Simulation summary

Task: estimate the r²SCAN ΔSCF on r²SCAN+rVV10 geometries result for a surface Ge atom (bonded to 3 Ge, and to Al of the adsorbate; 0.3 Å below the adsorbate-free surface's top heavy atom; one of 2 alike) beside the adsorbed product of the step AlMe2* → AlMe* + Me* (earlier: AlMe3 monomer dissociates at its bond to Me) on bare Ge(100), with buckled dimers (p(2×2)) (coverage 0.78 per nm²) (remark: its lab check passed, but had no case like this; a 3p hole stands in for the 3d one; the product may have lower forms).
Answer: Ge 3d5/2 binding energy (referenced to the vacuum level of the adsorbate-free surface, calibrated to one measured line) 33.47 eV, Ge 3d5/2 CLS relative to the substrate component -0.33 eV, initial-state contribution to the Ge 3d5/2 core-level shift relative to the substrate peak -0.33 eV and Ge 3d5/2 core-level shift from the substrate line (final-state part only) 0.00 eV

Q: What does r²SCAN+rVV10 give for the reaction Si-C + H2S → Si-SH + H-C of one molecule with one Si-C bond in amorphous Si-O-C network in which 9% of the atoms are C and none are H (model stoichiometry Si42C10O64) (at one 1.97 Å bond picked for a low product, with the attacked Si bonded to 3 O and 1 C, and the leaving C to 4 Si at angles of 100°, 110° and 111° to the bond, in the product) (remark: the glass is a bond-switching model)?
A: The Bader charge on the attacked Si atom is 3.13 e, the AIM charge on the departing carbon atom is -2.16 e, the partial charge (Bader) on the molecule's S is -0.66 e and the transferred-H Bader charge is 0.06 e.

Q: What does harmonic transition-state theory on RPBE//rev-vdW-DF2 give for the reaction Ir(C2H4)2(Cp)* + H* → Ir(C2H4)2* + CpH* on Ir(100) (remark: a bond is so stretched that an adsorbate may be little more than its pieces; only an estimate, as no saddle converged)?
A: The log10 of the backward rate constant in site⁻¹ s⁻¹ at 300 °C and unit coverages is -14.0.

Q: What does PBEsol on HSE06 geometries give for the (P_Si + H_i) complex in tetragonal O4 Si1 Zr1 (I41/amd) (charge -1, spin 1/2, about C1 symmetry, nucleus: O with 1 Si at 1.61 Å and 2 Zr at 2.20 to 2.22 Å, 2.22 Å from the atom with the most spin) (remark: this charge is never the stable one)?
A: The isotropic hyperfine interaction with the oxygen-17 nucleus is 4.91 MHz, the ¹⁷O dipolar hyperfine coupling T (A∥ = a_iso + 2T) is -0.66 MHz and the net spin within the atom's Voronoi cell is 0.021 electrons.